Q: What does HSE06 give for interstitial O near the interface of Al2O3 on As-terminated In0.5Ga0.5As(001) (3.1 Å into the In0.5Ga0.5As from interface 1, the upper As-terminated (001) face of In0.5Ga0.5As against Al2O3, bonded to 1 As + 1 Ga at charge 0, bonded to 1 Al + 1 Ga at charge -2) (remark: one site in one model; a metastable level; not converged with the cell's size; its depth differs with its charge; this method missed its lab check)?
A: The E(-1/-2) − E$_V$, with E$_V$ of In$_{0.5}$Ga$_{0.5}$As is 0.47 eV, the (-1/-2) charge transition level below the CBM of In$_{0.5}$Ga$_{0.5}$As is 0.05 eV, the -1/-2 CTL referenced to the VBM of amorphous Al$_2$O$_3$ is 4.54 eV and the (-1/-2) charge transition level below the CBM of amorphous Al$_2$O$_3$ is 0.90 eV.